First-principles data

| crystal | symmetry | functional | result |
|---|---|---|---|
| ZrW2O6 | P42/mnm | r2SCAN | calculated density 8.75 g cm⁻³; signed distance to the hull of all other phases (positive above) 185 meV/atom; cohesive energy 6.76 eV per atom; density of states at the Fermi level 0.29 per eV per atom |
| ScVSi | Pnma | PBE | atomic volume 16.5 Å^3/atom |
| Li2SiAs2 | P212121 | HSE06 | calculated Eg^dir 1.96 eV |
| ZrMnPt2 | Fm-3m | r2SCAN | formation energy from the elements -0.89 eV per atom |
| SrLuCuTe3 | Cmcm | DD-r²SCANH with spin-orbit coupling | calculated band gap Eg 1.30 eV |
| U4Ir7Be6 | Im-3m | r2SCAN | formation energy from the elements -0.48 eV per atom |
| MnAsS | Pmn21 | PBE | magnetization M 0.00 μ_B/atom |
| BaPt2O3 | Cmmm | r²SCAN+rVV10 | calculated band gap Eg 0.00 eV |
| CrFe2GaGe2 | Cmmm | r2SCAN | calculated density 6.93 g cm⁻³; cohesive energy 3.91 eV per atom; density of states at the Fermi level 0.463 per eV per atom |
| Sc3B3C7 | Pm | PBE | calculated density 3.57 g cm⁻³; signed distance to the hull of all other phases (positive above) 75 meV/atom; cohesive energy 6.97 eV per atom; density of states at the Fermi level 0.19 per eV per atom |
| Nb2IrZn2Ga | Cmcm | r2SCAN | atomic volume 15.0 Å^3/atom |
| HfIr | P31m | r2SCAN | calculated density 17.47 g cm⁻³; signed distance to the hull of all other phases (positive above) 111 meV/atom; cohesive energy 7.69 eV per atom; density of states at the Fermi level 0.73 per eV per atom |
| CsLiZn2Br6 | I4/mcm | r²SCAN+rVV10 | atomic volume 34.6 Å^3/atom |
| Cu2MnBr4 | I-42m | r²SCAN+U+rVV10 | calculated density 4.71 g cm⁻³; signed distance to the hull of all other phases (positive above) 65 meV/atom |
| Ti6IrCu | Pm-3 | r2SCAN | formation energy from the elements -0.33 eV per atom |
| Ba3In2UO9 | P-3m1 | TASK | TASK-calculated energy separation between the lowest direct gap and the fundamental gap 0.03 eV |
| AcCuSn | P-6m2 | r2SCAN | calculated density 8.27 g cm⁻³; cohesive energy 4.16 eV per atom; density of states at the Fermi level 0.518 per eV per atom |
| MgMnAl2O6 | R3 | r2SCAN | calculated density 4.24 g cm⁻³; signed distance to the hull of all other phases (positive above) 26 meV/atom; cohesive energy 5.77 eV per atom |
| Li2CoSi3 | P-6m2 | r2SCAN | formation energy from the elements -0.17 eV per atom |
| Nb7B2C6 | P-3m1 | r2SCAN | atomic volume 10.8 Å^3/atom |
| VMoC2 | R-3m | PBE | bulk modulus K 320 GPa |
| LiNiMoCl6 | P2221 | r²SCAN+U+rVV10 | atomic volume 21.8 Å^3/atom |
| RbBa2CrTe4Br | I4/mcm | PBE | atomic volume 38.2 Å^3/atom |
| MnBO3 | C2/c | PBE+U | site magnetic moment (max.) 3.48 Bohr magnetons; magnetic polarization J 0.98 T; energy change from FM to the most stable non-FM ordering 17 meV per magnetic atom |